First-principles data

| Crystal | Case | Functional | Remark | Result |
|---|---|---|---|---|
| clean Ru(0001) | reaction [C4H9S]* + Si(OH)(OtBu)3 → OH* + [C4H9S]Si(OtBu)3 (Si(OH)(OtBu)3 = tris(tert-butoxy)(hydroxy)silane) at a full inhibitor layer of butanethiol (bound by BuSH → C4H9S* + ½ H2; 5.7 per nm²), 1.57 nm² supercell, gas pressure 10 Pa | transition-state theory on r2SCAN+rVV10 | not checked against measurements; a surface atom is drawn up, over an unknown barrier; an inhibitor lifts off the surface, over an unknown barrier; from a constrained structure, not a true saddle; its electronic state is in doubt; with estimated vibrations | log10(A / s⁻¹) for the reaction from the adsorbed state at 250 °C 13.5; base-10 logarithm of the unimolecular rate constant from the adsorbed state in s⁻¹ at 250 °C -65.5 |
| clean Cu(111) | reaction HfCp2Me2 → Hf(C5H5)2Me* + Me* (HfCp2Me2 = bis(cyclopentadienyl)dimethylhafnium) at a full inhibitor layer of butanethiol (bound by BuSH → C4H9S* + ½ H2; 6.1 per nm²), less one molecule per cell,, 1.48 nm² supercell, gas pressure 10 Pa | transition-state theory on r2SCAN+rVV10 | not checked against measurements; from a constrained structure, not a true saddle; with estimated vibrations | log10(A / s⁻¹) for the reaction from the adsorbed state at 250 °C 12.0; base-10 logarithm of the unimolecular rate constant from the adsorbed state in s⁻¹ at 250 °C -24.4 |
| amorphous HfO2 surface with 6.7 OH per nm², after dissociative adsorption Mo(cht)(CO)3 → Mo(cht)(CO)2* + CO | reaction Mo(cht)(CO)2* + H2 → MoH(CO)2(cht·H)*, 1.19 nm² supercell, gas pressure 10 Pa | transition-state theory on r2SCAN+rVV10 | not checked against measurements; a barrierless path may exist; a lower path may exist; one patch of a glass that a learned potential made; the precursor's own reaction is doubtful; the reference surface relaxed to a lower form; the saddle may be that of another motion; the surface rearranged as it relaxed | log10(A / s⁻¹) for the reaction from the adsorbed state at 250 °C 12.9; base-10 logarithm of the unimolecular rate constant from the adsorbed state in s⁻¹ at 250 °C -3.5 |
| bare W(110) | reaction Hf(NMe2)4 → Hf(NMe2)3* + NMe2* (Hf(NMe2)4 = tetrakis(dimethylamido)hafnium) at a full inhibitor layer of aniline (bound by aniline → C6H6N* + ½ H2; 2.7 per nm²), 1.48 nm² cell, gas at 10 Pa | transition-state theory on r2SCAN+rVV10 | not checked against measurements; the inhibitors move aside, over an unknown barrier; with estimated vibrations | log10(A / s⁻¹) for the reaction from the adsorbed state at 250 °C 8.2; base-10 logarithm of the unimolecular rate constant from the adsorbed state in s⁻¹ at 250 °C -5.6 |
| clean (100)-oriented TiN surface | reaction LaCp3 → La(C5H5)2* + C5H5* (LaCp3 = tris(cyclopentadienyl)lanthanum) at a full inhibitor layer of butanethiol (bound by BuSH → C4H9S* + ½ H2; 5.6 per nm²), 1.78 nm² supercell, gas pressure 10 Pa | transition-state theory on r2SCAN+rVV10 | not checked against measurements; a surface atom is drawn up, over an unknown barrier; from a constrained structure, not a true saddle; its electronic state is in doubt; the inhibitors move aside, over an unknown barrier; the reference layer relaxed to a lower form; the top may be a constrained point on the way into the layer; with estimated vibrations | log10(A / s⁻¹) for the reaction from the adsorbed state at 250 °C 12.7; base-10 logarithm of the unimolecular rate constant from the adsorbed state in s⁻¹ at 250 °C -71.1 |
| bare Mo(110) | reaction MoO2Cl2 → MoO2Cl* + Cl* at a full inhibitor layer of butanethiol (bound by BuSH → C4H9S* + ½ H2; 5.9 per nm²), 1.54 nm² cell, gas at 10 Pa | transition-state theory on r2SCAN+rVV10 | not checked against measurements; from a constrained structure, not a true saddle; the adsorbed precursor is ionized, so this holds only at about one per cell; the inhibitors move aside, over an unknown barrier; the top may be a constrained point on the way into the layer; with estimated vibrations | log10(A / s⁻¹) for the reaction from the adsorbed state at 400 °C 12.2 |